{"formula": "In3Sb", "sg": "P63/mmc", "xc": "r2SCAN+rVV10", "mean Bader charge (In) [e]": 0.19, "mean Bader charge (Sb) [e]": -0.58}
{"formula": "MgCuAs (magnesium copper arsenide)", "sg": "Pnma", "xc": "r2SCAN", "mean Bader charge (Mg) [e]": 1.65, "mean Bader charge (Cu) [e]": -0.03, "mean Bader charge (As) [e]": -1.62}
{"formula": "intermetallic Y₃Cu₄Al₂", "sg": "C2/m", "xc": "r2SCAN", "mean Bader charge (Y) [e]": 1.64, "mean Bader charge (Cu) [e]": -1.47, "mean Bader charge (Al) [e]": 0.49}
{"formula": "K₂ZnPu₃O₁₂ (potassium zinc plutonium oxide)", "sg": "P1̄", "xc": "r2SCAN+U", "mean Bader charge (K) [e]": 0.92, "mean Bader charge (Zn) [e]": 1.48, "mean Bader charge (Pu) [e]": 2.77, "mean Bader charge (O) [e]": -0.97}
{"formula": "CaNiCuGa", "sg": "R3m", "xc": "r2SCAN", "mean Bader charge (Ca) [e]": 1.39, "mean Bader charge (Ni) [e]": -0.70, "mean Bader charge (Cu) [e]": -0.51, "mean Bader charge (Ga) [e]": -0.19}
{"formula": "intermetallic Fe₃Pd₁₂Ag", "sg": "P4/mmm", "xc": "r2SCAN", "mean Bader charge (Fe) [e]": 0.85, "mean Bader charge (Pd) [e]": -0.22, "mean Bader charge (Ag) [e]": 0.13}
{"formula": "Zr₆MnGe₂ (zirconium manganese germanide)", "sg": "P6̄2m", "xc": "r2SCAN", "mean Bader charge (Zr) [e]": 0.98, "mean Bader charge (Mn) [e]": -1.98, "mean Bader charge (Ge) [e]": -1.94}
{"formula": "PdIn3", "sg": "Pnma", "xc": "r2SCAN", "mean Bader charge (Pd) [e]": -0.84, "mean Bader charge (In) [e]": 0.28}
{"formula": "Na₃TlPa₂Te₆ (sodium thallium protactinium telluride)", "sg": "C2/m", "xc": "r2SCAN+rVV10", "mean Bader charge (Na) [e]": 0.86, "mean Bader charge (Tl) [e]": 0.41, "mean Bader charge (Pa) [e]": 1.90, "mean Bader charge (Te) [e]": -1.13}
{"formula": "ZrPdPtZn", "sg": "I-4m2", "xc": "r2SCAN", "mean Bader charge (Zr) [e]": 1.76, "mean Bader charge (Pd) [e]": -0.66, "mean Bader charge (Pt) [e]": -1.30, "mean Bader charge (Zn) [e]": 0.20}
{"formula": "intermetallic CaIrPdGa₂", "sg": "P4/nmm", "xc": "r2SCAN", "mean Bader charge (Ca) [e]": 1.45, "mean Bader charge (Ir) [e]": -1.55, "mean Bader charge (Pd) [e]": -0.67, "mean Bader charge (Ga) [e]": 0.38}
{"formula": "Na₂SbF₅", "sg": "P2₁2₁2₁", "xc": "r2SCAN", "mean Bader charge (Na) [e]": 0.91, "mean Bader charge (Sb) [e]": 2.21, "mean Bader charge (F) [e]": -0.80}
{"formula": "intermetallic BaAg₆Al₄", "sg": "P6̄m2", "xc": "r2SCAN", "mean Bader charge (Ba) [e]": 1.22, "mean Bader charge (Ag) [e]": -0.75, "mean Bader charge (Al) [e]": 0.82}
{"formula": "RaNb₂O₆ (radium niobium oxide)", "sg": "P2₁/c", "xc": "r2SCAN", "mean Bader charge (Ra) [e]": 1.71, "mean Bader charge (Nb) [e]": 2.85, "mean Bader charge (O) [e]": -1.23}
{"formula": "Ag₃PO₄", "sg": "Pmn2₁", "xc": "r2SCAN", "mean Bader charge (Ag) [e]": 0.67, "mean Bader charge (P) [e]": 3.84, "mean Bader charge (O) [e]": -1.47}
{"formula": "Rb₂Na₂IrO₄ (rubidium sodium iridium oxide)", "sg": "P2₁/c", "xc": "r2SCAN", "mean Bader charge (Rb) [e]": 0.82, "mean Bader charge (Na) [e]": 0.86, "mean Bader charge (Ir) [e]": 1.36, "mean Bader charge (O) [e]": -1.18}
{"formula": "intermetallic Sc₁₁Pd₄Ag₉", "sg": "Cmmm", "xc": "r2SCAN", "mean Bader charge (Sc) [e]": 1.56, "mean Bader charge (Pd) [e]": -1.48, "mean Bader charge (Ag) [e]": -1.24}
{"formula": "CaY3Pt4", "sg": "I4/mmm", "xc": "r2SCAN", "mean Bader charge (Ca) [e]": 1.36, "mean Bader charge (Y) [e]": 1.76, "mean Bader charge (Pt) [e]": -1.66}
{"formula": "Ag₂BiS₃ (silver bismuth sulfide)", "sg": "P1̄", "xc": "r2SCAN", "mean Bader charge (Ag) [e]": 0.52, "mean Bader charge (Bi) [e]": 1.31, "mean Bader charge (S) [e]": -0.78}
{"formula": "intermetallic KCo₂In₉", "sg": "P6/mmm", "xc": "r2SCAN", "mean Bader charge (K) [e]": 0.77, "mean Bader charge (Co) [e]": -0.54, "mean Bader charge (In) [e]": 0.03}
{"formula": "Na₃ThI₇ (sodium thorium iodide)", "sg": "Cm", "xc": "r2SCAN+rVV10", "mean Bader charge (Na) [e]": 0.87, "mean Bader charge (Th) [e]": 2.27, "mean Bader charge (I) [e]": -0.70}
{"formula": "intermetallic Sr₆CaMg₂", "sg": "C2/m", "xc": "r2SCAN", "mean Bader charge (Sr) [e]": 0.55, "mean Bader charge (Ca) [e]": 0.72, "mean Bader charge (Mg) [e]": -2.00}
{"formula": "ScPS", "sg": "Pnma", "xc": "r2SCAN", "mean Bader charge (Sc) [e]": 1.77, "mean Bader charge (P) [e]": -0.57, "mean Bader charge (S) [e]": -1.20}
{"formula": "Y₆C₂PS₃", "sg": "C2/m", "xc": "r2SCAN", "mean Bader charge (Y) [e]": 1.85, "mean Bader charge (C) [e]": -2.31, "mean Bader charge (P) [e]": -1.95, "mean Bader charge (S) [e]": -1.51}
{"formula": "intermetallic BaPdAl₄", "sg": "Pmma", "xc": "r2SCAN", "mean Bader charge (Ba) [e]": 1.15, "mean Bader charge (Pd) [e]": -3.75, "mean Bader charge (Al) [e]": 0.65}
{"formula": "Ce₂Ru₃Ge₅ (cerium ruthenium germanide)", "sg": "Ibam", "xc": "r2SCAN", "mean Bader charge (Ce) [e]": 1.51, "mean Bader charge (Ru) [e]": -0.67, "mean Bader charge (Ge) [e]": -0.21}
{"formula": "Rb₈Au₃Br₄Cl", "sg": "R3̄m", "xc": "r2SCAN+rVV10", "mean Bader charge (Rb) [e]": 0.82, "mean Bader charge (Au) [e]": -0.79, "mean Bader charge (Br) [e]": -0.83, "mean Bader charge (Cl) [e]": -0.86}
{"formula": "La₄ZnSi (lanthanum zinc silicide)", "sg": "F4̄3m", "xc": "r2SCAN", "mean Bader charge (La) [e]": 0.81, "mean Bader charge (Zn) [e]": -1.20, "mean Bader charge (Si) [e]": -1.85}
{"formula": "Ca₃Ge (calcium germanide)", "sg": "P2₁/m", "xc": "r2SCAN", "mean Bader charge (Ca) [e]": 0.90, "mean Bader charge (Ge) [e]": -2.70}
{"formula": "C₅H₇O₂Tl", "sg": "Iba2", "xc": "r2SCAN+rVV10", "mean Bader charge (Tl) [e]": 0.79, "mean Bader charge (H) [e]": 0.03, "mean Bader charge (C) [e]": 0.30, "mean Bader charge (O) [e]": -1.24}
{"formula": "Zr4In2CN", "sg": "P-3m1", "xc": "r2SCAN", "mean Bader charge (Zr) [e]": 1.54, "mean Bader charge (In) [e]": -0.97, "mean Bader charge (C) [e]": -2.23, "mean Bader charge (N) [e]": -2.00}
{"formula": "MoSi2-type Au2Al", "sg": "I4/mmm", "xc": "r2SCAN", "mean Bader charge (Au) [e]": -0.98, "mean Bader charge (Al) [e]": 1.95}